Computed values

When the Vac(Ti)× defect in Hf2ZrTi2S10 (P-3m1, #164) (45 atoms/cell) is calculated with r²SCAN+D3(BJ), the average outward movement of the atoms coordinating the defect site is -0.157 angstrom and the maximum atomic displacement in the host lattice is 0.815 angstrom.